Calculated properties

| crystal | symmetry | case | method | remark | result |
|---|---|---|---|---|---|
| fluorine impurity at the CSL Σ9 (114)[1-10] symmetric tilt boundary in fcc copper | - | Cu substitutional site, 1.3 Å off the boundary plane, 1 solute/1.08 nm² | r²SCAN | this method missed its lab check | solute binding energy relative to a substitutional site in bulk Cu, negative if bound -0.37 eV |
| T-phase (P42/nmc) Hf0.5Zr0.5O2 (100) film with 8 layers of metal ions and vacuum on both sides | - | Miller indices referred to a 3.6 × 3.6 × 5.2 Å cell, alternating Hf and Zr planes, 1 NH3 adsorbed per 37 Å² cell on each surface | one-shot HSE06 on r2SCAN+rVV10 orbitals and geometries | not checked against measurements; it may have no barrier to the lower form; sensitive to the arrangement of H; only metastable; the k-mesh can miss a band edge | ionisation potential averaged over the two faces 6.38 eV; E_vac − E_CBM averaged over both faces 1.21 eV; computed energy band gap (counting any surface states) 5.16 eV |
| H at an interstitial site in amorphous In-Ga oxide (In:Ga = 1:5 at. ratio) | - | structure 2, 180 atoms per cell | HSE06 (relaxed in HSE06) + transition-state theory with r2SCAN prefactors | a learned potential made the glass; the activation energy is too high, to judge by measurements | log₁₀(D / cm² s⁻¹) in charge state +1 at 100 °C -19.1; log₁₀(D / cm² s⁻¹) in charge state +1 at 200 °C -15.4; log₁₀(D / cm² s⁻¹) in charge state +1 at 300 °C -13.0; log₁₀(D / cm² s⁻¹) in charge state +1 at 400 °C -11.3 |
| amorphous In-Ga-Zn oxide (In:Ga:Zn = 1:2:1) | - | O atom (of a hydroxyl; neighbours Ga at 1.87 Å (which has 4 O), Ga at 1.89 Å (5 O); H at 1.016 Å; 1.02 Å from the defect) at interstitial H (charge +1; as a hydroxyl; nearest metals Ga at 2.3 Å, Ga at 2.6 Å, In at 2.7 Å, Ga at 2.8 Å and In at 3.0 Å) | LAK on r2SCAN geometries | such values missed their lab check; a learned potential made the glass | C_Q(¹⁷O) 6.17 MHz; asymmetry parameter of the nuclear quadrupole interaction 0.67 |
| hydroxylated hexagonal La2O3(0001), with 10.0 OH per nm² | - | band of the O-H stretch of weakly hydrogen-bonded OH bonded to three La (one mode per cell) at the reacting site after the step O-H* + O-HfCl3* → (O)2HfCl2* + HCl (earlier: HfCl4 binds at O-H and loses Cl as HCl), 1.2 nm² cell | rev-vdW-DF2 | not checked against measurements; one of several forms of this termination; the product may have lower forms | IR intensity per cell with the field normal to the surface 20 km/mol |
| amorphous InGaZnO4 with 6.9 OH/nm² | - | band of the O-H stretch of hydrogen-bonded OH bonded to two Zn (one mode per cell) at the reacting site before the step O-H* + O-AlCl2* → (O)2AlCl* + HCl (earlier: AlCl3 monomer binds at O-H and loses Cl as HCl), 1.2 nm² supercell | r2SCAN+rVV10 | not checked against measurements; one small patch, and a learned potential made the glass; other bonds also changed, which the equation doesn't show | IR intensity per cell with the field normal to the surface 22 km/mol |
| an O vacancy near the interface of amorphous HfO2 on monolayer MoS2 | - | 2.2 Å into the amorphous HfO2 from interface 2, at a site bonded to 3 Hf, Fermi level at the VBM of monolayer MoS2, against O2 molecules | HISS | one site in one model; a lower structure may be missing; not checked against measurements | defect formation energy E_f for q = +2 -1.02 eV |
| hydrogenated amorphous silicon carbon nitride (SiCN:H) with 21 at.% H (model composition Si46N32C26H28) | - | one Kr atom, at one cell's bottleneck, in a ring of 10 Si, 7 C and 3 N atoms, centred 1.73 Å from the nearest atom of the undisturbed glass, closest contact Kr to H 2.34 Å | PBE0-D3(BJ) on r2SCAN+rVV10 geometries | not checked against measurements; the glass is a bond-switching model; counted from a lower form of the glass | activation energy for diffusion, from the most stable site to the top of the easiest path through the glass 1.32 eV |
| the gas-phase protolysis MoCl3I + HI → MoCl2I2 + HCl | - | - | transition-state theory with Eckart tunneling on r2SCAN-D4//ωB97X-D3(BJ) | the same calculation in ωB97M-V missed its lab check on rates; part of the path wasn't followed, so the barrier may be higher | log₁₀ of the rate coefficient in cm³ molecule⁻¹ s⁻¹ at 100 °C in the high-pressure limit -19.9; log₁₀ of the rate coefficient in cm³ molecule⁻¹ s⁻¹ at 200 °C in the high-pressure limit -18.6; log₁₀ of the rate coefficient in cm³ molecule⁻¹ s⁻¹ at 300 °C in the high-pressure limit -17.6; log₁₀ of the rate coefficient in cm³ molecule⁻¹ s⁻¹ at 400 °C in the high-pressure limit -17.0 |
| bare Mo(110) | - | band of the symmetric Mo-C stretch of C bonded to three Mo and O (one mode per cell) at the reacting site after the step W(CO)6 → W(CO)5* + CO*, 1.1 nm² cell | PBEsol | not checked against measurements; the product may have lower forms | IR intensity per cell with the field normal to the surface 0.0 km/mol |
| Zn7MgSe8 | F-43m, No. 216 | substitutional Pb impurity at the Mg site (Pb_Mg), atomically ordered alloy | HSE06 | - | E_ZPL (electron capture, initial charge +1) 1.33 eV; relaxation energy E_rel (electron capture, initial charge +1) 0.32 eV; average phonon energy for electron capture in charge state +1 24 meV; HR factor S, lower limit (e⁻ capture, charge state +1) 13.3; classical electron capture barrier ΔE_b (initial charge +1) 0.81 eV; E_em (radiative e⁻ capture, initial charge +1) 1.01 eV |
| α-cristobalite SiO2(101) with 4.9 single silanols per nm² | - | reaction O-H* + Ni(dmamp)2 → O-Ni(dmamp)* + Hdmamp (first ligand exchange; dmamp = 1-dimethylamino-2-methyl-2-propoxo), 1.63 nm² cell | RPBE//r2SCAN+rVV10 | not checked against measurements | adsorption energy before reaction (negative if bound) -0.17 eV; E(separated products) − E(separated reactants) 0.35 eV; product-complex energy relative to the separated reactants (products adsorbed, not yet desorbed) 0.81 eV; desorption energy of the volatile product -0.46 eV |
| the reaction Rh(CH2CHCH2)(CO)2* → Rh(CH2CHCH)(CO)2* + H* on Si-terminated MnP-type RhSi(011) (axes b < a < c) precovered with 7.6 I per nm² | - | 1.58 nm² cell | harmonic transition-state theory on optB88-vdW//rev-vdW-DF2 | the same calculation in rev-vdW-DF2 missed its lab check on clean surfaces' barriers; an adsorbed state may be short-lived; the layer rearranges into a higher form than its reference, and a lower one may exist; only an estimate, as no saddle converged; may be too fast, as any rise to the separated fragments isn't counted | decadic logarithm of the forward rate coefficient in s⁻¹ at 200 °C -22.2; decadic logarithm of the forward rate coefficient in s⁻¹ at 300 °C -16.7; decadic logarithm of the forward rate coefficient in s⁻¹ at 400 °C -12.8 |
| polar o-ZrO2 co-doped with cation-site Al (3.12%) and anion-site Cl (1.56%) | - | zero stress, one Zr31AlO63Cl SQS supercell, best unconstrained minimum-energy path found for switching 32 f.u. | r²SCAN | not checked against measurements | ferroelectric switching barrier 32.1 meV per formula unit |
| AlN(0001) slab with three F adatoms per four first-layer Al atoms | - | surface Al atom (bonded to F and 3 N; 1.7 Å below the adsorbate-free surface's top heavy atom) beside intact adsorbed HBr, surface coverage 1.00 nm⁻² | HSE06 ΔSCF on r2SCAN+rVV10 geometries | its lab check passed, but had no case like this; the slab has an unscreened polarization field; the slab's own field lowers the top's lines by roughly 0.55 eV against the substrate's; its calibration, in a metal, may not carry over; at best metastable, as a reacted form is lower; a bond of the surface opens | Al 2p3/2 binding energy (referenced to the vacuum level of the adsorbate-free surface, calibrated to one measured line) 79.74 eV |
| 3C-silicon carbide | - | substitutional Au impurity at the Si site (Au_Si), 3C polytype, charge +2, spin 1/2, about C3v symmetry, nucleus: C with 4 Si at 1.88 to 1.89 Å, 6.38 Å from the atom with the most spin, mean of 3 alike | HSE06 | - | smallest-magnitude principal value of the ¹³C hyperfine tensor 5.17 MHz; A(¹³C) principal value (second largest in magnitude) 5.31 MHz; ¹³C hyperfine principal value A_zz (largest in magnitude) 11.1 MHz; core-polarization contribution to the ¹³C isotropic hyperfine coupling constant -1.99 MHz |
| zinc-blende GaSb | F-43m | O on Sb's site, net spin 1 μB at charge 0 and 0 μB at charge -1, in a metastable form at charge -1 | HSE06 | one charge is never the lowest (negative U); such barriers missed their lab check, and real ones can be far lower | height of the crossing point above the initial-state minimum in the configuration coordinate diagram, electron capture at q = 0 0.00 eV; Marcus electron-capture barrier, q = 0 0.00 eV; Marcus barrier for valence-band hole capture by the -1 charge state 0.04 eV |
| gallium zinc oxide (amorphous, 5 Ga per 1 Zn) | - | Ga atom (bonded to 5 O; 3.73 Å from the defect) at interstitial H (charge +1; as a hydroxyl; nearest metals Ga at 2.5 Å, Ga at 2.5 Å, Ga at 2.8 Å, Zn at 3.1 Å and Zn at 3.3 Å) | r²SCAN | such values missed their lab check; a learned potential made the glass; the sign means little, as η is near 1 | nuclear quadrupole coupling constant C_Q of ⁷¹Ga -22.9 MHz; asymmetry parameter of the nuclear quadrupole interaction 0.95 |
| gallium zinc oxide (amorphous, 1 Ga per 1 Zn) | - | O atom (bonded to 3 Ga; to 2 Ga without the defect; 3.59 Å from the defect) at an O vacancy holding one H (charge +1; as H on metal; the missing O was bonded to 2 Ga and 1 Zn; nearest metals Zn at 1.9 Å, Ga at 2.0 Å, Ga at 3.1 Å, Zn at 3.3 Å and Zn at 3.5 Å) | r²SCAN | such values missed their lab check; a learned potential made the glass; the sign means little, as η is near 1 | C_Q(¹⁷O) 5.41 MHz; asymmetry parameter of the nuclear quadrupole interaction 0.97 |
| beta-gallia | C2/m, No. 12 | substitutional Fe impurity at the Ga site complexed with the H interstitial (Fe_Ga–H_i), Ga sublattice position coordinated by 6 O atoms, mean separation 2.00 Å, total spin magnetization 5 μB (charge state +1), 4 μB (charge state 0), metastable state of the +1 defect | r²SCAN | the host also self-traps holes; from an extrapolated curve; such barriers missed their lab check, and real ones can be far lower | Marcus barrier for valence-band hole capture by the 0 charge state 0.85 eV |
| the reaction SiH2I2* → SiH2I* + I* on Si-terminated NbSi2(10-12) precovered with 5.2 I per nm² | - | 1.53 nm² cell | RPBE//rev-vdW-DF2 | the surface itself rearranges; an adsorbed state may be short-lived; a lower path, on which other bonds change too, may exist | E_a,rev (from separately adsorbed products) 2.12 eV |
| Si(100)-(2×1), with one F on each dimer atom | - | surface Si atom (bonded to 3 Si, and to F of the adsorbate; 2.8 Å below the adsorbate-free surface's top heavy atom) beside reacted ClF3 (split into Cl (on Si) and 3 × F (on Si)), coverage 0.85 per nm² | r2SCAN ΔSCF on r2SCAN+rVV10 geometries | other products may be lower | Si 2p3/2 binding energy (referenced to the vacuum level of the adsorbate-free surface, calibrated to one measured line) 106.59 eV; Si 2p3/2 relative binding energy (substrate line set to zero) 1.05 eV; Si 2p3/2 CLS in the initial-state approximation, relative to the substrate peak 0.68 eV; final-state (screening) contribution to the Si 2p3/2 binding energy shift from the substrate line 0.37 eV |
| bare cubic TaN(100), distorted | - | N atom (bonded to H and 2 C, and to Ta of the surface) of intact adsorbed HNMe2, coverage 0.65 per nm² | r2SCAN ΔSCF on r2SCAN+rVV10 geometries | not checked against measurements; the thin slab distorts; the surface is metastable, as it has a lower form; the slab is probably too thin, so it may be 0.4 eV off | core-level N 1s binding-energy shift (relative to N bonded to H and 2 C in gaseous HNMe2, after adding the adsorbate-free surface's work function) -0.39 eV; initial-state part of the N 1s shift (relative to N bonded to H and 2 C in gaseous HNMe2, after adding the adsorbate-free surface's work function) 2.29 eV; final-state (screening) part of the N 1s shift (relative to N bonded to H and 2 C in gaseous HNMe2, after adding the adsorbate-free surface's work function) -2.68 eV |
| amorphous In-Ga-Zn oxide (In:Ga:Zn = 5:1:3) | - | O atom (bonded to 4 In; 3.38 Å from the defect) at an O vacancy (charge +2; the missing O was bonded to 2 In and 1 Ga; nearest metals In at 1.4 Å, In at 2.5 Å, Zn at 2.9 Å, Ga at 3.0 Å and Zn at 3.3 Å) | HSE06 on r2SCAN geometries | such values missed their lab check; a learned potential made the glass; includes a lasting rearrangement of the glass; the sign means little, as η is near 1 | C_Q(¹⁷O) -1.08 MHz |
| a single Na adatom on bare TaC(100) | - | - | transition-state theory on RPBE with r2SCAN+rVV10's prefactor | the same calculation in r2SCAN+rVV10 missed its lab check on barriers; the program warned about an electronic state; only a scale, as the barrier is under 3 kT | single-path hopping rate in the most favorable direction at 100 °C 9.4e+10 s⁻¹; single-path hopping rate in the most favorable direction at 250 °C 2e+11 s⁻¹; single-path hopping rate in the most favorable direction at 400 °C 3e+11 s⁻¹ |
| surface reaction N2H4(ads) → 2 NH2(ads) on Ir(111) with 1.9 preadsorbed Cp ligands per nm² | - | 1.61 nm² surface supercell | harmonic transition-state theory on RPBE//rev-vdW-DF2 | the layer has a lower arrangement that the search missed | decadic logarithm of the forward rate coefficient in s⁻¹ at 200 °C 6.2; decadic logarithm of the forward rate coefficient in s⁻¹ at 300 °C 7.2; decadic logarithm of the forward rate coefficient in s⁻¹ at 400 °C 7.9 |
| the aqueous cleavage of the Si-O bond of Si(OH)F2-OSi(OH)3 (a cluster model of SiO2) by F⁻ with NH4⁺ | - | 3 further explicit waters, etchant at 1 mol/L, its parts already together, associative path | ωB97M-V/SMD//B3LYP-D4 | this method missed its lab check; in ωB97M-V/SMD it lies below a neighboring minimum, so is no barrier from that side | ΔG(TS4) vs. separated reactants (Si–O cleavage, 25 °C) 26.0 kJ/mol |
| indium zinc oxide (amorphous, 1 In per 1 Zn) | - | In atom (bonded to 6 O at 2.09 to 2.48 Å), quenched sample no. 7, free of defects | r²SCAN | such values missed their lab check, which had only other elements; a learned potential made the glass | C_Q(¹¹⁵In) 253 MHz; asymmetry parameter of the nuclear quadrupole interaction 0.64 |
| amorphous In-Ga-Zn-O (In:Ga:Zn = 1:4:1) | - | Ga atom (bonded to 4 O; to 5 O without the defect; 2.40 Å from the defect) at an O vacancy (charge 0; the missing O was bonded to 3 Ga and 1 Zn; nearest metals Ga at 1.4 Å, Ga at 1.8 Å, Ga at 2.4 Å, Zn at 2.5 Å and Ga at 3.7 Å) | r²SCAN | such values missed their lab check; a learned potential made the glass | nuclear quadrupole coupling constant C_Q of ⁷¹Ga -15.8 MHz; asymmetry parameter of the nuclear quadrupole interaction 0.86 |
| gallium(III) nitride | - | substitutional In impurity at the Ga site complexed with a vacancy on the Ga sublattice (In_Ga–V_Ga), charge -2, spin 1/2, about Cs symmetry, nucleus: N with 3 Ga at 1.85 to 1.86 Å, 3.41 Å from the atom with the most spin, mean of 2 alike | HSE06 | - | ¹⁴N isotropic hyperfine coupling constant 3.56 MHz; ¹⁴N anisotropic hyperfine constant b (A∥ = a + 2b) 1.72 MHz; ¹⁴N NQCC -2.31 MHz; nuclear quadrupole coupling asymmetry η 0.07; spin density integrated over the atom's Voronoi cell 0.031 electrons; PAW-sphere s spin population of the atom 0.002 electrons |
| wet-etch step in which H3PO4 in water breaks the Si-O bond of the SiO2 cluster model Si(OH)F2-OSiH3 | - | no explicit water beyond the model, etchant concentration 1 mol·L⁻¹, associative mechanism | r2SCAN-D4/SMD//B3LYP-D4 | this method missed its lab check | Gibbs free energy of the reactant complex relative to the separated reactants at 25 °C 11.2 kJ/mol; ΔG‡(TS1) vs. separated reactants (Si–O formation, 25 °C) 27.7 kJ/mol; free-energy difference at 25 °C (first intermediate, an adduct, minus separated reactants) 22.3 kJ/mol; relative free energy of the second transition structure (H transfer) at 25 °C, with the sum of the isolated reactants set to zero 46.5 kJ/mol; G(INT2, adduct) − G(separated reactants) at 25 °C 48.3 kJ/mol; free energy of the third transition state (Si-O bond breaking) with respect to the isolated reactants at 25 °C 51.4 kJ/mol |
| clean TiO2 anatase (101) | - | ordered monolayer of the sulfonic acid C10H5F17O3S (R-SO3H → RSO3* + H*, R = 1H,1H,2H,2H-perfluorodecyl, H* on a surface anion), Γ = 2.07 molecules nm⁻², 2/cell | optB88-vdW on rev-vdW-DF2 geometries | not checked against measurements | reaction energy per molecule relative to the uncoated surface and gas-phase molecules (negative = favorable) -2.96 eV |